DFT results

Crystal, Symmetry, Case, Method, Remark, Result
"dried amorphous SiO2, with strained, exposed Si and 1.4 free OH per nm²", -, "C atom (bonded to 3 H and N; one of 2 alike) of intact adsorbed HNMe2, coverage 0.69 per nm²", HSE06 ΔSCF on r2SCAN+rVV10 geometries, "its lab check passed, but had no case like this; one small patch, and a learned potential made the glass; the surface is metastable, as it has a lower form", "EB(C 1s) (adsorbate-free surface E_vac = 0, calibrated to one experimental line) 292.59 eV"
ZnGaInO4, P2/m, "substitutional N impurity at the O site (N_{O}), row-type Ga/Zn order, net charge -1, at the O position 1.90 Å from 2 Ga and between 1.99 and 2.34 Å from 2 Zn", DFT (r2SCAN), -, 2-atom average of the Ga net atomic charge (Bader) at 1.9 Å from the defect center 1.83 e; Bader charge on a single Zn atom at 1.9 Å from the defect centre 1.26 e; Bader charge on a single Zn atom at 2.1 Å from the defect centre 1.31 e; 2-atom average of the O net atomic charge (Bader) at 2.8 Å from the defect center -1.32 e; Bader charge on a single O atom at 2.9 Å from the defect centre -1.31 e; 2-atom average of the O net atomic charge (Bader) at 3.0 Å from the defect center -1.31 e
Zr_Nb at the 180° (11-20) DW in R3c-LiNbO3, -, "Y domain wall, defect in charge state -1 at fractional (0.5, 0.5, 0.5) of the non-polar rhombohedral parent cell, 82 Å² of wall area per defect", r2SCAN+rVV10, "not checked against measurements; uncorrected for its images' field, which can attract the wall", energy of attraction between the defect and the domain wall (negative if they repel) 0.101 eV; magnitude of the defect energy difference between the two domains 0.000 eV
Ru, P6_3/mmc, "vacancy-trapped chlorine, Cl adjacent to 9 Ru", DFT (r2SCAN), -, shortest chlorine-ruthenium distance 2.30 Å; off-center displacement of Cl from the vacancy at the nearest ideal Ru site 0.55 Å
the intermediate in the aqueous cleavage of the Si-O bond of Si(OH)3-OSiF3 (a cluster model of SiO2) by H3PO4, -, "3 further explicit waters, etchant at 1 mol/L, associative path; at this point: adduct", B3LYP-D4/C-PCM, -, Si(central)–O(leaving) bond length 1.778 Å
ZrHg3, Pm-3m, r2SCAN structure, r2SCAN with spin–orbit coupling + Boltzmann transport with a constant mean free path, not checked against measurements; the lattice has imaginary phonons at 295 K in one or more functionals, "orbital MR (B ⊥ I, Bλ = 100 T nm, three-axis average) 0.78 %; orbital MR (B ⊥ I, Bλ = 1000 T nm, three-axis average) 27 %; orbital magnetoresistance with field parallel to current (average of three axes, B times mean free path = 100 T nm) 0.35 %; orbital magnetoresistance with field parallel to current (average of three axes, B times mean free path = 1000 T nm) 11 %"
"initially bare Ge(100), with buckled dimers (p(2×2)), after adsorbing 12.5 H per nm²", -, 1.28 nm² cell, r2SCAN+rVV10, "a rebuilt layer, which a real surface needn't reach", broken back-bond count per simulation cell 4
beta-Si3N4, P63/m, "Y on Si's site, net spin 1 μB at charge -2 and 0 μB at charge -3, in a metastable form at charge -2", HISS, one charge is never the lowest (negative U); such values missed their lab check, "vertical optical ionization energy, electron to the conduction band, initial charge state -3 3.08 eV; vertical transition energy for radiative hole capture, initial charge state -3 3.55 eV"